DFT results

r2SCAN+rVV10 run on CrSnO2 in P63/mmc, Cu at the Cr position, substitution level 1/8 finished: substitution energy = 3.9 eV
HSE06 run on CaNi3Si2 in P6/mmm finished: density of states within about 0.4 eV of the Fermi level = 0.438 states/eV per atom
SOGGA11 run on PdPS in P213, neutral Pd-on-S antisite defect, 24-atom cell, chemical potentials of the pure elements (remark: doubtful: it includes the strain energy of another functional's geometry) finished: formation energy = 0.9 eV
HSE06 run on CdZn3S3Se in P3m1, neutral S vacancy (site 3 of 6), 48-atom cell, chemical potentials of the pure elements finished: formation energy = 3.7 eV
r²SCAN run on BaYNO in Pca21, (1 0 0) face, film 10.7 angstroms in thickness finished: ionization energy = 2.7 eV
LDA run on SrYAuSe3, (010) slab, slab thickness of about 8 Å, surface indexed in the ordered cell finished: electron affinity = 4.0 eV
HSE06 run on LaAgCdP2 in P3m1, neutral Cd vacancy, supercell of 45 atoms finished: theoretical widest gap near the Fermi level = 1.048 eV, theoretical gap between filled and empty levels = 0.000 eV
PBEsol run on Ag2Cu3 in R-3m, (10-11) face, film 4.7 angstroms in thickness finished: work function = 4.5 eV
PBE0 run on Pb3SnS2Se2 in Cmmm, neutral Pb vacancy (next to 2 S and 4 Se), 32-atom cell finished: theoretical widest gap near the Fermi level = 1.182 eV, theoretical gap between filled and empty levels = 1.182 eV
r2SCAN+rVV10 run on Ga2Sn2Bi in I4/mmm, (1 0 1) face, film 3.8 angstroms in thickness finished: density of states within about 0.2 eV of the Fermi level = 0.570 states/eV per atom
r2SCAN+rVV10 run on Ca3Cu7Ga2 in C2/m, neutral Cu vacancy (7-fold site), 36-atom cell, from the pure elements finished: formation energy = 0.9 eV
PBEsol run on Hf3N in R-3c finished: volume = 17 Å³/atom
r2SCAN+D4 run on AgAl6 in I4/mmm, (1 0 1) face, film 8.6 angstroms in thickness finished: work function = 3.9 eV
r²SCAN run on Y2ZrO5 in C2/c, neutral Zr vacancy, supercell of 32 atoms (remark: doubtful: the cell, or its vacuum, may be too small for this result) finished: mean outward shift of the defect site's first shell of neighbours = 0.214 Å, largest shift of a host atom = 1.101 Å
HSE06+D3(BJ) run on Ti2TeSe6 in C2/m, sheet, 3 layers finished: ionization energy = 5.6 eV
PBEsol run on Sc4Pt3Ga in R-3m, neutral Sc vacancy (8-fold site), 32-atom cell finished: density of states within about 0.4 eV of the Fermi level = 0.649 states/eV per atom
r²SCAN run on Sr4Fe4O11 in Cmmm, S at the O position (site 1 of 3), substitution level 1/22 (remark: not the ground state) finished: lattice constant a = 7.820 Å, lattice constant b = 11.00 Å, lattice constant c = 5.482 Å, mean distance from the doped site to its 2 nearest neighbours = 2.205 Å, change in volume per atom = 2.871 %
vdW-DF3-opt2 run on In5Sn2Bi4 in P2/m, neutral Bi-on-In antisite defect (site 2 of 3), supercell of 33 atoms finished: density of states within about 0.4 eV of the Fermi level = 0.508 states/eV per atom
HISS run on Cr2NiB2 in P4/mbm (remark: doubtful: the run may have ended in a false, metastable or unconverged electronic or spin state) finished: density of states within about 0.4 eV of the Fermi level = 0.244 states/eV per atom
r²SCAN run on Sc3RuRh2Ga3 in P-62m, (10-10) face, film 6.3 angstroms in thickness finished: mean distance to the nearest neighbour = 2.598 Å, distance between the film's outermost nuclei = 4.526 Å, shortest distance between two atoms = 2.531 Å
rVV10 run on ZrSn4S6Se4 in P3m1, N at the S position (site 4 of 6), substitution level 1/18 finished: net spin moment of the cell = 1 μB, largest spin moment on one atom = 0.655 μB
PBEsol run on L12 VRh3, Ti at the vanadium position, 12.5% Ti doping finished: density of states within about 0.4 eV of the Fermi level = 0.717 states/eV per atom
PBEsol run on W2S2SeTe in P3m1, I at the Te position (site 2 of 2), substitution level 1/6 (remark: doubtful) finished: net spin moment of the cell = 0.000 μB, largest spin moment on one atom = 0.000 μB
GAM run on Ba2Cu4Zn5 in C2/m, (0 0 1) face, film 6.2 angstroms in thickness (remark: doubtful) finished: density of states within about 0.2 eV of the Fermi level = 0.634 states/eV per atom